Computed values

| crystal | space group | system | functional | remark | result |
|---|---|---|---|---|---|
| OsC2 | Pmmn, orthorhombic | - | r2SCAN meta-GGA | - | density of states within about 0.4 eV of the Fermi energy 0.284 states/eV per atom |
| HfZrTi2Ge4Si4 | C2 | - | DFT (PBEsol) | - | density of states within about 0.4 eV of the Fermi energy 0.342 states/eV per atom |
| ZnMn2Te4 | Fd-3m | -1.5% biaxial strain in the (111) plane | DFT (PBE) | - | density of states within about 0.4 eV of the Fermi energy 0.498 states/eV per atom; degree of spin polarisation around E_F 34.09 %; largest atomic spin magnetic moment 3.647 Bohr magnetons; strain energy 3.609 meV atom⁻¹; average of the two in-plane principal stresses (tension taken as positive) -1.258 GPa |
| TaWS2Se2 | P3m1, trigonal | (0001) biaxial strain, ε_∥ = +1%, ε_⊥ = 0 | DFT-LDA | - | density of states within about 0.4 eV of the Fermi energy 0.342 states/eV per atom |
| La3MnBr3 | Pm-3m, cubic | ferromagnetic | DFT-LDA | - | density of states within about 0.4 eV of the Fermi energy 1.003 states/eV per atom; degree of spin polarisation around E_F -12.62 %; largest atomic spin magnetic moment 2.073 Bohr magnetons |
| NiAs3 | Im-3, cubic | constrained to the NiP3 lattice | r2SCAN meta-GGA | - | density of states within about 0.4 eV of the Fermi energy 0.406 states/eV per atom |
| NbW2MoS8 | P3m1 | -1% biaxial strain in the (0001) plane | PBE+D3(BJ) | - | density of states within about 0.4 eV of the Fermi energy 0.188 states/eV per atom; strain energy 3.367 meV atom⁻¹; average of the two in-plane principal stresses (tension taken as positive) -2.928 GPa |
| W3MoGeSi7 | I4mm, tetragonal | (110) biaxial strain, ε = +3% | DFT (PBEsol) | - | density of states within about 0.4 eV of the Fermi energy 0.200 states/eV per atom |
| Si8C7Ge | Pm | +1% biaxial strain in the (100) plane | PBE+D3 | - | density of states within about 0.4 eV of the Fermi energy 0.077 states/eV per atom |
| Si8C5Ge3 | Pm, monoclinic | at 10 gigapascals | DFT (PBE) | - | density of states within about 0.4 eV of the Fermi energy 0.180 states/eV per atom |
| HfZrN2 | P3m1, trigonal | - | DFT-LDA | doubtful: the k-mesh, or the interpolation on it, may be too coarse | density of states within about 0.4 eV of the Fermi energy 0.265 states/eV per atom |
| HfTi3Si4 | Pmc2_1, orthorhombic | - | DFT (PBEsol) | - | density of states within about 0.4 eV of the Fermi energy 0.380 states/eV per atom; energy difference ΔE with respect to the Pm arrangement having 30% dissimilar-atom pairs 7.601 meV atom⁻¹ |
| Hf4Ti2C3N3 | Pm, monoclinic | shear strain of +4.5% between the [001] and [010] directions | DFT (PBE) | - | density of states within about 0.4 eV of the Fermi energy 0.270 states/eV per atom; strain energy 13.22 meV atom⁻¹; shearing stress (τ) 8.167 GPa |
| In2PI | P3m1, trigonal | (0001) biaxial strain, ε_∥ = +1.6%, ε_⊥ = 0 | PBE+D3(BJ) | - | density of states within about 0.4 eV of the Fermi energy 0.216 states/eV per atom; strain energy 3.454 meV atom⁻¹; average of the two in-plane principal stresses (tension taken as positive) 1.216 GPa |
| WMo2VS8 | Imm2 | -3.6% biaxial strain in the (010) plane, other dimensions held | r2SCAN+D3(BJ) | - | density of states within about 0.4 eV of the Fermi energy 0.236 states/eV per atom; strain energy 44.58 meV atom⁻¹; average of the two in-plane principal stresses (tension taken as positive) -12.02 GPa |
| TaW2MoSe8 | Pmm2, orthorhombic | - | GFN1-xTB (tight binding) | - | density of states within about 0.4 eV of the Fermi energy 0.288 states/eV per atom; polycrystalline shear modulus in the Voigt-Reuss-Hill approximation 32.58 GPa; VRH Young's modulus 81.35 GPa |